Calculated properties

| compound | case | functional | remark | ¹⁷O QCC (C_Q) [MHz] |
|---|---|---|---|---|
| amorphous InGaZnO4 of low density (5.24 g/cm³) | O atom (bonded to 1 In, 1 Ga and 1 Zn at 1.83 to 2.12 Å), defect-free, quenched sample 5 | HSE06 on r2SCAN geometries | such values missed their lab check; a learned potential made the glass | 5.87 |